r2SCAN gives orthorhombic CaMg₃O₄ [Cmmm, no. 65] a strongest IR peak position of 288 cm⁻¹, an integrated IR intensity (strongest peak) of 1105 km/mol, a combined IR intensity of all vibrational modes of 5130 km/mol and a max. polar LO freq. of 682 cm⁻¹.